DFT results

GGA-PBE run on TiTaAl6 (Cmmm) finished: density of states within about 0.2 eV of the Fermi energy = 0.290 states/eV per atom
SCAN run on L12 Pt3Fe (Pm-3m) (remark: not the ground state) finished: density of states within about 0.2 eV of the Fermi energy = 0.797 states/eV per atom, average Fermi velocity = 4.180 10⁵ m/s, spin polarization P close to the Fermi level = -15.90 %, largest local spin magnetic moment μ_spin = 3.573 μB; vs experiment: ordered moment 3.3 μB (Cu3Au type, for Fe, 0 K, saturation moment)
GGA-PBEsol run on PtCo3Ge2Si2 (Pm) (remark: doubtful: the average over energy may be far from the value at the Fermi level itself, and can even change the other way) finished: density of states within about 0.2 eV of the Fermi energy = 0.411 states/eV per atom
RPBE run on ZrSnSe4, sheet, +4.8% in-plane uniaxial strain perpendicular to the shortest lattice vector, other dimensions fixed finished: density of states within about 0.2 eV of the Fermi energy = 0.250 states/eV per atom, strain energy = 14.02 meV per atom, uniaxial stress (tension positive) = 2.085 N/m
GGA-PBEsol run on CoCu (Pm-3m) finished: density of states within about 0.2 eV of the Fermi energy = 0.848 states/eV per atom, average Fermi velocity = 3.171 10⁵ m/s, spin polarization P close to the Fermi level = -71.95 %, stiffness matrix element C11 = 195.1 GPa, stiffness matrix element C12 = 197.7 GPa, stiffness matrix element C44 = 167.9 GPa
r2SCAN meta-GGA run on Fe3CoPt4 (C2/m), +1% uniaxial strain along [001] finished: density of states within about 0.2 eV of the Fermi energy = 0.495 states/eV per atom, spin polarization P close to the Fermi level = -42.60 %, largest local spin magnetic moment μ_spin = 3.317 μB
r2SCAN meta-GGA run on fluorite-type cobalt disilicide (Fm-3m), uniaxial strain ∥ [110]: -3% finished: density of states within about 0.2 eV of the Fermi energy = 0.316 states/eV per atom, average Fermi velocity = 7.842 10⁵ m/s
r2SCAN meta-GGA run on hcp aluminium (P63/mmc) finished: density of states within about 0.2 eV of the Fermi energy = 0.385 states/eV per atom, average Fermi velocity = 15.26 10⁵ m/s
WC run on η2-AlCu, (001) in-plane biaxial strain of +3% finished: density of states within about 0.2 eV of the Fermi energy = 0.214 states/eV per atom
GGA-PBE run on Ir4GeSi (R-3m) finished: density of states within about 0.2 eV of the Fermi energy = 0.861 states/eV per atom
GGA-PBE run on MoRh (P4/mmm) finished: density of states within about 0.2 eV of the Fermi energy = 0.514 states/eV per atom, average Fermi velocity = 7.311 10⁵ m/s
GGA-PBE run on Rh3Ge2Se2 (R-3m) finished: density of states within about 0.2 eV of the Fermi energy = 0.386 states/eV per atom
GGA-PBEsol run on R8 germanium, (0001) in-plane biaxial strain of +2% (remark: doubtful) finished: density of states within about 0.2 eV of the Fermi energy = 0.158 states/eV per atom
PBE+SOC run on NbAlB4 (Pmmm), (100) in-plane biaxial strain of +1.2% finished: density of states within about 0.2 eV of the Fermi energy = 0.227 states/eV per atom
DFT-LDA run on Ga4AsN3 (Cm) finished: density of states within about 0.2 eV of the Fermi energy = 0.074 states/eV per atom
GGA-PBE run on Ga3AlN2As2 (P3m1) finished: density of states within about 0.2 eV of the Fermi energy = 0.131 states/eV per atom